amorphous indium gallium zinc oxide with an atomic ratio of In:Ga:Zn = 3:1:2, O atom (neighbours Ga at 1.86 Å (which has 5 O), Zn at 1.96 Å (4 O), In at 2.08 Å (6 O); 2.16 Å from the defect) at an O vacancy (charge +2; the missing O was bonded to 2 In and 1 Ga; nearest metals In at 2.2 Å, In at 2.5 Å, Ga at 3.0 Å, Ga at 3.1 Å and In at 3.3 Å), 1 eV broadening applied, energy calibrant: measured ZnO peak | r2SCAN with a full core hole (remark: not checked against measurements; a learned potential made the glass; includes a lasting rearrangement of the glass) | peak cross-section of the O K-edge absorption (1st of 2 peaks) 0.99 Mb | peak cross-section of the O K-edge absorption (2nd of 2 peaks) 0.74 Mb
a-InGaZnO₄ obtained at a quenching rate of 3 K ps⁻¹, O atom (neighbours Zn at 1.92 Å (which has 4 O), Zn at 1.95 Å (5 O), In at 2.33 Å (5 O)), defect-free, melt-quenched sample 2, broadened by 1 eV, energy scale aligned to the experimental peak of ZnO | r2SCAN with half a core hole (remark: not checked against measurements; a learned potential made the glass) | peak cross-section of the O K-edge absorption (1st of 3 peaks) 1.08 Mb | peak cross-section of the O K-edge absorption (2nd of 3 peaks) 0.67 Mb | peak cross-section of the O K-edge absorption (3rd of 3 peaks) 0.59 Mb
amorphous In-Ga-Zn oxide (In:Ga:Zn = 5:1:6), O atom (of a hydroxyl; neighbours Ga at 2.05 Å (which has 5 O), Zn at 2.12 Å (5 O), In at 2.22 Å (5 O); H at 0.984 Å; 0.98 Å from the defect) at interstitial H (charge +1; as a hydroxyl; nearest metals Zn at 2.6 Å, Ga at 2.7 Å, Zn at 2.8 Å, Zn at 2.8 Å and In at 2.9 Å), 1 eV broadening, energy scale calibrated to ZnO's measured peak | LAK with a full core hole on r2SCAN geometries (remark: not checked against measurements; a learned potential made the glass) | peak cross-section of the O K-edge absorption (1st of 3 peaks) 1.02 Mb | peak cross-section of the O K-edge absorption (2nd of 3 peaks) 1.23 Mb | peak cross-section of the O K-edge absorption (3rd of 3 peaks) 0.46 Mb
amorphous indium gallium zinc oxide with an atomic ratio of In:Ga:Zn = 2:1:1, O atom (neighbours Zn at 1.88 Å (which has 4 O), Zn at 1.89 Å (4 O), In at 2.09 Å (6 O)), defect-free, melt-quenched sample 3, broadened by 1 eV, energy scale aligned to the experimental peak of ZnO | r2SCAN with half a core hole (remark: not checked against measurements; a learned potential made the glass) | peak cross-section of the O K-edge absorption (1st of 3 peaks) 0.82 Mb | peak cross-section of the O K-edge absorption (2nd of 3 peaks) 1.10 Mb | peak cross-section of the O K-edge absorption (3rd of 3 peaks) 1.14 Mb
amorphous In-Ga-Zn oxide (In:Ga:Zn = 5:1:3), mean spectrum of 8 random O atoms, defect-free, quenched sample 3, 1 eV broadening, energy scale calibrated to ZnO's measured peak | LAK with a full core hole on r2SCAN geometries (remark: not checked against measurements; a learned potential made the glass) | peak cross-section of the O K-edge absorption (the only peak) 0.91 Mb
amorphous indium gallium zinc oxide with an atomic ratio of In:Ga:Zn = 3:1:1, O atom (neighbours In at 2.07 Å (which has 5 O), In at 2.18 Å (6 O), In at 2.25 Å (6 O)), defect-free, melt-quenched sample 4, broadened by 1 eV, energy scale aligned to the experimental peak of ZnO | r2SCAN with half a core hole (remark: not checked against measurements; a learned potential made the glass) | peak cross-section of the O K-edge absorption (1st of 2 peaks) 0.84 Mb | peak cross-section of the O K-edge absorption (2nd of 2 peaks) 1.18 Mb
amorphous oxide of In and Ga in the atomic ratio 1:1, O atom (neighbours Ga at 1.82 Å (which has 4 O), In at 2.08 Å (5 O), In at 2.15 Å (6 O)), defect-free, melt-quenched sample 1, broadened by 1 eV, energy scale aligned to the experimental peak of ZnO | LAK with a full core hole on r2SCAN geometries (remark: not checked against measurements; a learned potential made the glass) | peak cross-section of the O K-edge absorption (1st of 4 peaks) 1.01 Mb | peak cross-section of the O K-edge absorption (2nd of 4 peaks) 0.83 Mb | peak cross-section of the O K-edge absorption (3rd of 4 peaks) 0.51 Mb | peak cross-section of the O K-edge absorption (4th of 4 peaks) 0.41 Mb
amorphous indium gallium zinc oxide with an atomic ratio of In:Ga:Zn = 2:1:2, O atom (neighbours Ga at 1.84 Å (which has 5 O), Ga at 1.85 Å (4 O), Zn at 2.12 Å (5 O), Zn at 2.29 Å (5 O)), defect-free, melt-quenched sample 4, broadened by 1 eV, energy scale aligned to the experimental peak of ZnO | r2SCAN with a full core hole (remark: not checked against measurements; a learned potential made the glass) | peak cross-section of the O K-edge absorption (1st of 2 peaks) 1.33 Mb | peak cross-section of the O K-edge absorption (2nd of 2 peaks) 1.06 Mb
amorphous indium gallium zinc oxide with an atomic ratio of In:Ga:Zn = 1:1:4, O atom (neighbours Zn at 2.01 Å (which has 4 O), In at 2.15 Å (5 O), In at 2.16 Å (6 O), Zn at 2.18 Å (5 O)), defect-free, melt-quenched sample 2, broadened by 1 eV, energy scale aligned to the experimental peak of ZnO | r2SCAN with half a core hole (remark: not checked against measurements; a learned potential made the glass) | peak cross-section of the O K-edge absorption (1st of 3 peaks) 0.86 Mb | peak cross-section of the O K-edge absorption (2nd of 3 peaks) 0.93 Mb | peak cross-section of the O K-edge absorption (3rd of 3 peaks) 0.81 Mb
amorphous oxide of In and Zn in the atomic ratio 1:1, O atom (neighbours In at 2.10 Å (which has 6 O), In at 2.18 Å (5 O), In at 2.20 Å (6 O), In at 2.22 Å (6 O)), defect-free, melt-quenched sample 1, broadened by 1 eV, energy scale aligned to the experimental peak of ZnO | r2SCAN with half a core hole (remark: not checked against measurements; a learned potential made the glass) | peak cross-section of the O K-edge absorption (1st of 2 peaks) 0.97 Mb | peak cross-section of the O K-edge absorption (2nd of 2 peaks) 1.22 Mb
amorphous In-Ga-Zn oxide (In:Ga:Zn = 10:1:1), O atom (neighbours Zn at 1.98 Å (which has 5 O), In at 2.19 Å (5 O), In at 2.24 Å (6 O), In at 2.37 Å (6 O); 2.38 Å from the defect) at an O vacancy (charge +2; the missing O was bonded to 2 In and 1 Zn; nearest metals In at 2.1 Å, Zn at 2.2 Å, In at 2.6 Å, In at 3.3 Å and In at 3.4 Å), 1 eV broadening, energy scale calibrated to ZnO's measured peak | r2SCAN with a full core hole (remark: not checked against measurements; a learned potential made the glass) | peak cross-section of the O K-edge absorption (1st of 3 peaks) 0.96 Mb | peak cross-section of the O K-edge absorption (2nd of 3 peaks) 0.84 Mb | peak cross-section of the O K-edge absorption (3rd of 3 peaks) 0.47 Mb
amorphous indium gallium zinc oxide with an atomic ratio of In:Ga:Zn = 1:1:2, O atom (neighbours Zn at 1.94 Å (which has 4 O), Ga at 1.98 Å (4 O), In at 2.24 Å (5 O), In at 2.32 Å (6 O); 2.32 Å from the defect) at an O vacancy (charge +2; the missing O was bonded to 2 Ga and 1 Zn; nearest metals Ga at 2.1 Å, Zn at 2.4 Å, Zn at 3.1 Å, Ga at 3.2 Å and Zn at 3.5 Å), 1 eV broadening applied, energy calibrant: measured ZnO peak | r2SCAN with a full core hole (remark: not checked against measurements; a learned potential made the glass) | peak cross-section of the O K-edge absorption (1st of 2 peaks) 1.56 Mb | peak cross-section of the O K-edge absorption (2nd of 2 peaks) 0.66 Mb
amorphous In-Ga-Zn oxide (In:Ga:Zn = 1:3:6), O atom (of a hydroxyl; neighbours Ga at 1.91 Å (which has 5 O), In at 2.23 Å (6 O), Zn at 2.24 Å (6 O); H at 0.994 Å; 0.99 Å from the defect) at interstitial H (charge +1; as a hydroxyl; nearest metals Ga at 2.3 Å, Zn at 2.5 Å, In at 2.6 Å, In at 2.9 Å and Ga at 2.9 Å), 1 eV broadening, energy scale calibrated to ZnO's measured peak | LAK with a full core hole on r2SCAN geometries (remark: not checked against measurements; a learned potential made the glass) | peak cross-section of the O K-edge absorption (1st of 2 peaks) 1.07 Mb | peak cross-section of the O K-edge absorption (2nd of 2 peaks) 1.34 Mb
amorphous indium gallium zinc oxide with an atomic ratio of In:Ga:Zn = 2:2:1, O atom (of a hydroxyl; neighbours Ga at 1.96 Å (which has 5 O), In at 2.37 Å (5 O), In at 2.40 Å (6 O); H at 0.976 Å; 0.98 Å from the defect) at interstitial H (charge +1; as a hydroxyl; nearest metals Ga at 2.4 Å, In at 2.6 Å, In at 2.7 Å, In at 3.0 Å and Ga at 3.3 Å), 1 eV broadening applied, energy calibrant: measured ZnO peak | LAK with a full core hole on r2SCAN geometries (remark: not checked against measurements; a learned potential made the glass; includes a lasting rearrangement of the glass) | peak cross-section of the O K-edge absorption (1st of 3 peaks) 2.01 Mb | peak cross-section of the O K-edge absorption (2nd of 3 peaks) 0.67 Mb | peak cross-section of the O K-edge absorption (3rd of 3 peaks) 0.49 Mb
amorphous indium gallium zinc oxide with an atomic ratio of In:Ga:Zn = 4:1:1, O atom (neighbours Zn at 2.00 Å (which has 4 O), In at 2.11 Å (5 O), In at 2.36 Å (5 O), In at 2.41 Å (5 O)), defect-free, melt-quenched sample 3, broadened by 1 eV, energy scale aligned to the experimental peak of ZnO | r2SCAN with a full core hole (remark: not checked against measurements; a learned potential made the glass) | peak cross-section of the O K-edge absorption (1st of 2 peaks) 1.25 Mb | peak cross-section of the O K-edge absorption (2nd of 2 peaks) 0.75 Mb
amorphous indium gallium zinc oxide with an atomic ratio of In:Ga:Zn = 4:2:3, O atom (neighbours Ga at 1.89 Å (which has 5 O), Zn at 2.08 Å (5 O), In at 2.10 Å (6 O), In at 2.26 Å (6 O)), defect-free, melt-quenched sample 4, broadened by 1 eV, energy scale aligned to the experimental peak of ZnO | r2SCAN with a full core hole (remark: not checked against measurements; a learned potential made the glass) | peak cross-section of the O K-edge absorption (1st of 4 peaks) 1.15 Mb | peak cross-section of the O K-edge absorption (2nd of 4 peaks) 0.60 Mb | peak cross-section of the O K-edge absorption (3rd of 4 peaks) 0.71 Mb | peak cross-section of the O K-edge absorption (4th of 4 peaks) 0.42 Mb